Simulation summary

With rMS-RPBEl, we obtain for BaRh2Cd (R-3m) (remark: doubtful) a mean Fermi velocity of 2.381 10⁵ m/s. With PBEsol+D3(BJ), we obtain for In2SnPb (I-4m2) (-2% uniaxial strain along [010]) (remark: doubtful) a mean Fermi velocity of 9.699 10⁵ m/s.